Simulation summary

With DFT (PBEsol), we obtain for a thallium atom occupying an aluminum lattice site in Bi$_3$AlGa$_2$ [P3m1] (site fraction 1/4) a density of states within about 0.4 eV of the Fermi level of 0.117 states/eV per atom.